* AsGa$_{2}$InN$_{2}$ (Imm2): MACE-MPA-0 (machine-learned potential) (remark: doubtful: it relaxed to a cell whose proportions differ from the given one's by over 8%; without LO-TO splitting) highest optical phonon frequency at Γ 447 cm⁻¹
* MoSi2-type AlAu$_{2}$ (I4/mmm), -0.8% uniaxial strain along [110]: EAM (force field) (remark: without LO-TO splitting) highest optical phonon frequency at Γ 223 cm⁻¹
* CuGeSbTe (R3m): LDA (remark: without LO-TO splitting) highest optical phonon frequency at Γ 236 cm⁻¹
* Nb$_{2}$Pd (Fmmm), +0.5% biaxial strain in the (100) plane: r²SCAN (remark: without LO-TO splitting) highest optical phonon frequency at Γ 225 cm⁻¹
* BaGeIr (P4/nmm), +3% biaxial strain in the (001) plane, other dimensions held: PBEsol (remark: without LO-TO splitting) highest optical phonon frequency at Γ 219 cm⁻¹
* Ba$_{2}$LaO$_{6}$Sb (C2/m), on the lattice of Ba2LaBiO6: PBEsol (remark: without LO-TO splitting) highest optical phonon frequency at Γ 651 cm⁻¹
* F$_{6}$PbPd (R-3), +2% biaxial strain in the (0001) plane: r²SCAN (remark: without LO-TO splitting) highest optical phonon frequency at Γ 555 cm⁻¹
* Ga$_{2}$GeMgO$_{6}$ (R3), on the lattice of MgGa2SnO6: PBEsol (remark: without LO-TO splitting) highest optical phonon frequency at Γ 606 cm⁻¹
* Sc2S2BrI (Pmm2): HSE06+D3(BJ) (remark: without LO-TO splitting) highest optical phonon frequency at Γ 352 cm⁻¹
* ordered Hf$_{0.5}$Ti$_{0.5}$V$_{2}$ (F-43m): PBEsol (remark: without LO-TO splitting) highest optical phonon frequency at Γ 297 cm⁻¹
* Ca3S2Te (P-3m1): PET-OMAD-S+D3(BJ) (machine-learned potential) (remark: without LO-TO splitting) highest optical phonon frequency at Γ 297 cm⁻¹
* AlAs$_{3}$Ga$_{4}$P$_{2}$ (R3m): HSE06 (remark: without LO-TO splitting) highest optical phonon frequency at Γ 420 cm⁻¹
* YWO4 (Cmmm), -2% biaxial strain in the (001) plane: r²SCAN (remark: without LO-TO splitting) highest optical phonon frequency at Γ 851 cm⁻¹
* CuSnSr (P6$_{3}$/mmc): PBEsol (remark: without LO-TO splitting) highest optical phonon frequency at Γ 204 cm⁻¹
* potassium hexafluoroarsenate (R-3): PET-OMAD-S+D3(BJ) (machine-learned potential) (remark: without LO-TO splitting) highest optical phonon frequency at Γ 676 cm⁻¹
* Mn$_{2}$OSe (I-42d): r²SCAN (remark: not the ground state; without LO-TO splitting) highest optical phonon frequency at Γ 437 cm⁻¹
* MoPt$_{3}$ (R-3m): MACE-MPA-0 (machine-learned potential) (remark: without LO-TO splitting) highest optical phonon frequency at Γ 193 cm⁻¹
* BaCuO$_{2}$SeSr (I4/mmm): PET-MAD-S 1.6 (machine-learned potential) (remark: without LO-TO splitting) highest optical phonon frequency at Γ 455 cm⁻¹
* alpha-diplatinum silicide: HISS (remark: without LO-TO splitting) highest optical phonon frequency at Γ 338 cm⁻¹
* Al$_{4}$As$_{2}$NP (P-42m): PBEsol (remark: without LO-TO splitting) highest optical phonon frequency at Γ 501 cm⁻¹
* CdHfZn$_{4}$ (P6/mmm): PET-OMAD-S (machine-learned potential) (remark: without LO-TO splitting) highest optical phonon frequency at Γ 221 cm⁻¹
* Li$_{2}$RbSb (Amm2): PBEsol (remark: without LO-TO splitting) highest optical phonon frequency at Γ 420 cm⁻¹
* ordered AlAs$_{0.5}$Sb$_{0.5}$ (C222): PBEsol (remark: without LO-TO splitting) highest optical phonon frequency at Γ 360 cm⁻¹
* Al$_{3}$As$_{2}$InSb$_{2}$ (Cm), -0.8% biaxial strain in the (010) plane: PET-MAD-S 1.6+D3(BJ) (machine-learned potential) (remark: without LO-TO splitting) highest optical phonon frequency at Γ 367 cm⁻¹
* BaMgAsBr (P4/nmm), +2% biaxial strain in the (110) plane: r²SCAN (remark: without LO-TO splitting) highest optical phonon frequency at Γ 264 cm⁻¹
* CsRbSe (F-43m): LDA (remark: without LO-TO splitting) highest optical phonon frequency at Γ 114 cm⁻¹
* B19 TiPd (Pmma): optB88-vdW (remark: without LO-TO splitting) highest optical phonon frequency at Γ 244 cm⁻¹
* Mo$_{2}$S$_{7}$SeTa$_{2}$ (P3m1): rVV10 (remark: without LO-TO splitting) highest optical phonon frequency at Γ 425 cm⁻¹
* Al2Te5 (Cmc21), +2% biaxial strain in the (001) plane: r²SCAN+D3(BJ) (remark: without LO-TO splitting) highest optical phonon frequency at Γ 382 cm⁻¹
* C$_{2}$HfNbTa (Imm2): HSE06 (remark: without LO-TO splitting) highest optical phonon frequency at Γ 660 cm⁻¹
* Mg$_{2}$STe$_{2}$Zn (Imm2): PBEsol (remark: without LO-TO splitting) highest optical phonon frequency at Γ 325 cm⁻¹
* Ca$_{2}$MoO$_{5}$ (C2), at 3 GPa: HSEsol (remark: without LO-TO splitting) highest optical phonon frequency at Γ 860 cm⁻¹